According to r2SCAN, UReB2 [Pnma] has a net magnetization of 0.0 μ_B/atom.
At the r2SCAN level, SrLaCu2Sb2 [P-3m1] shows an atomic volume of 25 Å3/atom.